Computed values

r2SCAN shifted to the HSE06 gap predicts that Sr3O2(AsO4) in Cmc21 has a long-wavelength limit of the optical refractive index n_∞ of 1.88, an ion-clamped dielectric constant of 3.54, a n(589 nm) of 2.27, a long-wavelength birefringence of 0.508, a birefringence value (Δn) at λ = 589 nm of 1.365 and a direct absorption onset at α = 1 μm⁻¹ of 2.35 eV.

r2SCAN+rVV10 predicts that AlHSe in Pnnm has a conduction-band effective mass of 0.70 m_e.